Formula & Space group & Functional & Result \\
\hline
monoclinic Hf2 S8 Ti1 Zr1 & Pm & HSE06+D3 & atomic volume 22.2 Å3/atom \\
trigonal P2 Pb2 Te5 & P-3m1 & rVV10 & bulk elastic modulus 43 GPa \\
orthorhombic Be2 N3 Sb1 & Cmc2_1 & DFT-r2SCAN & crystallographic density Dx 5.182 g cm⁻³; mean nearest-neighbour distance 1.799 angstrom; unit cell dimension a 9.116 angstrom; lattice parameter b 5.200 angstrom; lattice parameter c 4.916 angstrom; avg. NN distance at the Sb site (4 neighbors) 2.001 angstrom \\
orthorhombic B1 Co1 Ni1 & Fmmm & DFT-PBEsol & atomic volume 8.4 Å3/atom \\